formula, symmetry, system, functional, remark, isotropic hyperfine coupling constant of ⁶⁷Zn [MHz], ⁶⁷Zn dipolar hyperfine coupling T (A∥ = a_iso + 2T) [MHz]
wurtzite ZnO, P63mc, "Pt on Zn's site, charge -1, spin 1/2, about Cs symmetry, nucleus: Zn with 4 O at 1.96 to 1.97 Å, 5.02 Å from the atom with the most spin", HSE06, the isotropic part lacks core polarization, 6.45, 0.51